{"compound": "rhombohedral Ga4LaNiPd2", "space_group": "R-3m, rhombohedral", "method": "DFT-r2SCAN", "mean La Bader volume [Å^3]": 23.6, "mean Ni Bader volume [Å^3]": 12.7, "mean Pd Bader volume [Å^3]": 20.0, "mean Ga Bader volume [Å^3]": 15.7}
{"compound": "tetragonal MgO6WZr", "space_group": "P4_2nm, tetragonal", "method": "DFT-r2SCAN", "mean Mg Bader volume [Å^3]": 4.7, "mean Zr Bader volume [Å^3]": 10.1, "mean W Bader volume [Å^3]": 8.5, "mean O Bader volume [Å^3]": 13.5}
{"compound": "U3Rh3Sb4", "space_group": "I-43d", "method": "DFT-r2SCAN", "mean U Bader volume [Å^3]": 21.4, "mean Rh Bader volume [Å^3]": 20.0, "mean Sb Bader volume [Å^3]": 25.5}
{"compound": "tetragonal Cu2Se4V", "space_group": "P-42m, tetragonal", "method": "r²SCAN+rVV10", "mean Cu Bader volume [Å^3]": 14.3, "mean V Bader volume [Å^3]": 10.1, "mean Se Bader volume [Å^3]": 30.6}
{"compound": "tetragonal Pd5Pt4Sc4", "space_group": "I4/m, tetragonal", "method": "DFT-r2SCAN", "mean Sc Bader volume [Å^3]": 9.8, "mean Pd Bader volume [Å^3]": 17.8, "mean Pt Bader volume [Å^3]": 20.8}
{"compound": "monoclinic C12H8CoN10", "space_group": "C2/m, monoclinic", "method": "r²SCAN+rVV10", "mean Co Bader volume [Å^3]": 8.2, "mean C Bader volume [Å^3]": 10.3, "mean N Bader volume [Å^3]": 15.8, "mean H Bader volume [Å^3]": 5.8}
{"compound": "tetragonal In5Mg8Rh", "space_group": "I-4, tetragonal", "method": "DFT-r2SCAN", "mean Mg Bader volume [Å^3]": 8.3, "mean Rh Bader volume [Å^3]": 50.3, "mean In Bader volume [Å^3]": 40.4}
{"compound": "monoclinic BeHgS2", "space_group": "Cm, monoclinic", "method": "DFT-r2SCAN", "mean Hg Bader volume [Å^3]": 22.9, "mean Be Bader volume [Å^3]": 2.1, "mean S Bader volume [Å^3]": 26.1}
{"compound": "monoclinic AgBr4KMn", "space_group": "P2_1/m, monoclinic", "method": "r²SCAN+U+rVV10", "mean K Bader volume [Å^3]": 22.4, "mean Ag Bader volume [Å^3]": 21.5, "mean Mn Bader volume [Å^3]": 14.1, "mean Br Bader volume [Å^3]": 37.5}
{"compound": "Mg3PdPt2", "space_group": "Cmmm", "method": "DFT-r2SCAN", "mean Mg Bader volume [Å^3]": 5.2, "mean Pd Bader volume [Å^3]": 23.7, "mean Pt Bader volume [Å^3]": 26.9}
{"compound": "MoRu6Ga5", "space_group": "Immm", "method": "DFT-r2SCAN", "mean Mo Bader volume [Å^3]": 12.6, "mean Ru Bader volume [Å^3]": 16.1, "mean Ga Bader volume [Å^3]": 11.0}
{"compound": "triclinic In2S3Si", "space_group": "P-1, triclinic", "method": "r²SCAN+rVV10", "mean In Bader volume [Å^3]": 28.2, "mean Si Bader volume [Å^3]": 5.7, "mean S Bader volume [Å^3]": 29.4}
{"compound": "rhombohedral FeIr3Zr2", "space_group": "R-3m, rhombohedral", "method": "DFT-r2SCAN", "mean Zr Bader volume [Å^3]": 13.4, "mean Fe Bader volume [Å^3]": 11.1, "mean Ir Bader volume [Å^3]": 20.0}
{"compound": "rhombohedral ordered Rb0.5Li0.5SrI3", "space_group": "R3, rhombohedral", "method": "r²SCAN+rVV10", "mean Rb Bader volume [Å^3]": 29.4, "mean Li Bader volume [Å^3]": 4.6, "mean Sr Bader volume [Å^3]": 20.8, "mean I Bader volume [Å^3]": 58.3}
{"compound": "cubic silver phosphate", "space_group": "P-43n, cubic", "method": "DFT-r2SCAN", "mean Ag Bader volume [Å^3]": 18.3, "mean P Bader volume [Å^3]": 2.9, "mean O Bader volume [Å^3]": 12.8}
{"compound": "Cu2MgAsSe4", "space_group": "I-42m", "method": "DFT-r2SCAN", "mean Cu Bader volume [Å^3]": 15.3, "mean Mg Bader volume [Å^3]": 7.1, "mean As Bader volume [Å^3]": 21.5, "mean Se Bader volume [Å^3]": 32.1}
{"compound": "In2AlSe4", "space_group": "I-42m", "method": "r²SCAN+rVV10", "mean In Bader volume [Å^3]": 22.3, "mean Al Bader volume [Å^3]": 6.5, "mean Se Bader volume [Å^3]": 36.8}
{"compound": "orthorhombic Ag5Ca6", "space_group": "Immm, orthorhombic", "method": "DFT-r2SCAN", "mean Ca Bader volume [Å^3]": 16.6, "mean Ag Bader volume [Å^3]": 39.8}
{"compound": "cubic Be22Re", "space_group": "Fd-3m, cubic", "method": "DFT-r2SCAN", "mean Re Bader volume [Å^3]": 56.7, "mean Be Bader volume [Å^3]": 3.6}
{"compound": "BaLaCuS3", "space_group": "Pnma", "method": "DFT-r2SCAN", "mean Ba Bader volume [Å^3]": 26.0, "mean La Bader volume [Å^3]": 21.2, "mean Cu Bader volume [Å^3]": 13.8, "mean S Bader volume [Å^3]": 28.8}
{"compound": "Y2Rh", "space_group": "Pnma", "method": "DFT-r2SCAN", "mean Y Bader volume [Å^3]": 18.2, "mean Rh Bader volume [Å^3]": 37.1}
{"compound": "tetragonal FePd14V", "space_group": "P4/mmm, tetragonal", "method": "DFT-r2SCAN", "mean V Bader volume [Å^3]": 9.8, "mean Fe Bader volume [Å^3]": 10.5, "mean Pd Bader volume [Å^3]": 15.3}
{"compound": "tetragonal AmCs3F8", "space_group": "I4/mmm, tetragonal", "method": "DFT-r2SCAN", "mean Cs Bader volume [Å^3]": 35.5, "mean Am Bader volume [Å^3]": 13.8, "mean F Bader volume [Å^3]": 15.6}
{"compound": "Ni2PdTe3", "space_group": "P21/m", "method": "r²SCAN+rVV10", "mean Ni Bader volume [Å^3]": 12.4, "mean Pd Bader volume [Å^3]": 16.9, "mean Te Bader volume [Å^3]": 28.7}